Calculated properties

When epsilon-elemental iron (+1% biaxial strain in the (0001) plane) is calculated with PET-MAD-S 1.6 (machine-learned potential), the lowest optical phonon at the zone centre (negative if imaginary) is 245.0 cm⁻¹.
When trigonal Mo2Ru2CAs3 (space group P3m1, #156) is calculated with r2SCAN, the calculated band gap is 0.00 eV.
We ran PW91 on tetragonal TiNbCo4Al2 (space group P-4m2, #115) and found that its calculated band gap is 0.00 eV.
When Li4GeCO6 (space group C2) is calculated with r²SCAN+rVV10, the formation energy is -2.02 eV/atom.